Formula, Space group, Theory, Small-sphere absorption in water over the 400–700 nm range [μm²/μm³], Small-sphere absorption in water over the 700–1350 nm range [μm²/μm³]
Hf1 Ru2 Ti3, "P4/mmm, no. 123", r2SCAN, 9.2, 3.6
Al1 Au1 Ni1 Zr1, "P6₃mc, no. 186", r2SCAN, 10, 6.2
TiPd2Au2, P21/m, r2SCAN, 8.8, 4.4
Mg2Pt5B, I4mm, r2SCAN, 17, 4.6